Simulation summary

| crystal | space group | system | theory | remark | magnetization M [μB/atom] | experiment |
|---|---|---|---|---|---|---|
| Na<sub>5</sub>NiO<sub>4</sub> | No. 31 | - | DFT-r2SCAN | - | 0.00 | - |
| iron orthovanadate (FeVO<sub>4</sub>) | No. 63 | strained +1.5% in shear between [001] and [010] | DFT-PBE | not the ground state | 0.83 | - |
| Ba<sub>2</sub>Mn<sub>2</sub>OSe<sub>2</sub>F<sub>2</sub> | No. 139 | (101)-layered antiferromagnetic order | DFT-PBE | - | 0.00 | - |
| WReS<sub>2</sub>Se<sub>2</sub> | No. 187 | - | r2SCAN+rVV10 | - | 0.12 | - |
| ErHgSn | No. 216 | - | DFT-PBEsol | - | 0.77 | - |
| Li<sub>5</sub>Fe<sub>2</sub>Mn<sub>5</sub>O<sub>12</sub> | No. 5 | - | PBE+U | - | 0.17 | - |
| MnFeNi<sub>2</sub> | No. 47 | - | WC | not the ground state | 1.20 | - |
| CrNiAs<sub>2</sub>Se<sub>6</sub> | No. 5 | pressure: 8 GPa | DFT-PBE | - | 0.20 | - |
| CaCu5-type YCo<sub>5</sub> | - | +2.25% biaxial strain in (0001), no Poisson relaxation | DFT-PBE | - | 1.19 | unstrained YCo5 (CaCu5 type, P6/mmm): saturation moment per atom = 1.37 μB (1.4 K) |
| corundum-type divanadium trioxide | - | under uniaxial strain of +2% in the [1-100] direction | DFT-HSE06 | - | 0.00 | - |
| Co<sub>3</sub>Ag<sub>3</sub>In<sub>2</sub>Bi<sub>2</sub> | No. 25 | - | DFT-PBEsol | - | 0.25 | - |
| GdCoAgB<sub>2</sub> | No. 119 | pressure: 4 GPa | DFT-PBEsol | - | 1.53 | - |
| Sr<sub>2</sub>ZrRuO<sub>6</sub> | No. 87 | under uniaxial strain of -2% in the [001] direction | DFT-PBE | - | 0.20 | - |
| Cs<sub>2</sub>V<sub>2</sub>Sb<sub>2</sub>O<sub>7</sub> | No. 164 | - | DFT-r2SCAN | - | 0.00 | - |
| RhCo | No. 166 | - | DFT (LDA) | - | 1.02 | - |
| Na<sub>2</sub>Cr<sub>9</sub>O<sub>19</sub> | No. 12 | - | DFT-r2SCAN | - | 0.60 | - |
| KNiGaF<sub>6</sub> | No. 74 | - | DFT-r2SCAN | - | 0.00 | - |
| Na<sub>3</sub>Ca<sub>3</sub>NiAs<sub>4</sub> | No. 186 | - | DFT-PBE | - | 0.00 | - |
| Cs2MoNaF6 | Fm-3m | +1.2% biaxial strain in the (111) plane | DFT-PBEsol | - | 0.30 | - |
| Ba3YNiO6 | R-3c | - | DFT-r2SCAN | - | 0.09 | - |
| CoPdCu | No. 164 | - | LAK | - | 0.71 | - |
| CoNiO<sub>2</sub> | No. 166 | - | WC | - | 0.25 | - |
| HfVO<sub>4</sub> | No. 26 | under uniaxial strain of +1% in the [001] direction | HSE03 | - | 0.17 | - |
| Cr<sub>3</sub>Ni<sub>9</sub>O<sub>16</sub> | No. 115 | - | PBE+U | - | 0.23 | - |